WC run on ZrSc2Pt3Zn3 (Amm2) (remark: doubtful: it includes the strain energy of another functional's geometry) finished: ScPtZn–ZrPtZn mixing energy (P6̄2m endmembers as reference) = 2.949 meV per atom